r2SCAN+rVV10 run on single Sn adatom at an A step (with a square microfacet) of Os(0001) finished: closest Os contact distance at the base of the step = 2.82 Å, Bader atomic charge at the step foot = 0.42 e, magnitude of the Hirshfeld spin moment at the step's foot = 0.00 Bohr magnetons
DFT-r2SCAN run on amorphous In-Zn oxide (In:Zn = 1:3), O atom (bonded to 1 In and 3 Zn; 2.36 Å from the defect) at interstitial H (charge -1; as H on metal; nearest metals Zn at 1.6 Å, Zn at 1.9 Å, In at 2.2 Å, Zn at 3.0 Å and Zn at 3.1 Å) (remark: such values missed their lab check; a learned potential made the glass; usually not the lowest form at this charge) finished: ¹⁷O quadrupolar coupling constant C_Q = 2.58 MHz, asymmetry parameter of the nuclear quadrupole interaction = 0.09